Task: estimate the DFT (r2SCAN) result for Mo4 Na1 O6 (space group #127).
Answer: density 6.43 g/cm³, energy above competing phases -15 meV/atom, cohesive energy 5.57 eV/atom and states at Fermi level 0.31 per eV per atom

Q: What does DFT (r2SCAN) give for Ba2SrNb2O8 (space group P21)?
A: The theoretical band gap is 5.1 eV.

Q: What does r2SCAN+D4 give for NOBr (nitrosyl bromide) (space group #62)?
A: The density is 2.70 g/cm³ and the energy above competing phases is 181 meV/atom.

Q: What does hybrid DFT (HSE06) give for AgCuBr4 (space group C2/c)?
A: The theoretical band gap is 0.0 eV.

Task: estimate the hybrid DFT (HSE06) result for C3 Li5 Na1 O9 (space group #1).
Answer: volume 10 Å³/atom

Task: estimate the r2SCAN+rVV10 result for Ag1 Cr1 Cs1 F6 (space group #74).
Answer: density 4.73 g/cm³, energy above competing phases 12 meV/atom, cohesive energy 4.04 eV/atom and states at Fermi level 0.65 per eV per atom

Task: estimate the DFT (r2SCAN) result for As1 Co1 Mn1 (space group #62).
Answer: spin polarisation of a current along its best direction 0.0 %, largest altermagnetic splitting 0.00 eV, mean altermagnetic splitting 0.000 eV and lead of the best altermagnetic order over the best other -31.3 meV per magnetic atom

Task: estimate the hybrid DFT (HSE06) result for Li5Mg2Cd3P5 (space group I-4m2).
Answer: theoretical least direct gap 2.08 eV

Q: What does DFT-PBE give for RhAs (rhodium monoarsenide) (space group #62)?
A: The magnetic moment is 0.0 μB/atom.

Task: estimate the r2SCAN+U result for Co3Mn7O16 (space group Pm).
Answer: density 5.13 g/cm³

Task: estimate the DFT (r2SCAN) result for B1 C2 I1 Sr1 (space group #4).
Answer: formation energy -0.8 eV/atom

Q: What does DFT (r2SCAN) give for La1 P1 S1 (space group #62)?
A: The formation energy is -1.9 eV/atom.